1. SnBi4S7 [Cm], -4.5% uniaxial strain along [100], other dimensions held: WC directional harmonic mean hole mass ⟨1/m<sub>h</sub>*⟩⁻¹ 0.361 mₑ
2. Pd<sub>4</sub>CuAgSn<sub>2</sub> [P4/nmm, no. 129], under an applied pressure of 4 GPa: DFT (PBEsol) average volume per atom 15.4 Å³ per atom
3. Cu<sub>2</sub>HgSiS<sub>4</sub> [I-42m, no. 121], under an applied pressure of 8 GPa: DFT (PBEsol) CBM effective mass 0.17 mₑ
4. In<sub>3</sub>Al<sub>2</sub>AsSb<sub>4</sub> [C2, no. 5]: TASK theoretical minimum direct energy gap 1.308 eV
5. InGaZnO<sub>4</sub> [R3m, no. 160], (11-20) in-plane biaxial strain of -3%: PET-OMat-S (machine-learned potential) strain-induced change in total energy 15.09 meV atom⁻¹, average in-plane stress (σ<sub>xx</sub> + σ<sub>yy</sub>)/2 (tensile > 0) -6.479 GPa
6. Zn<sub>2</sub>In<sub>2</sub>As<sub>2</sub>SeS [Pm, no. 6], [100], [010] shear strain component = +1.12%: DFT (PBEsol) R(589 nm) 33.83 %, index of refraction n for 589 nm light 3.677, extinction coefficient k at 589 nm 0.595, index of refraction n for 193 nm light 1.593, extinction coefficient k at 193 nm 2.203
7. MgAg2SiS2TeSe [Cc]: r2SCAN meta-GGA average volume per atom 26.2 Å³ per atom
8. TaIr<sub>3</sub> [R-3m, no. 166]: r²SCAN+D3(BJ) mean density of states in a window of roughly ±0.4 eV centred on E<sub>F</sub> 0.358 states/eV per atom, energy difference ΔE with respect to the Pm-3m phase 7.37 meV atom⁻¹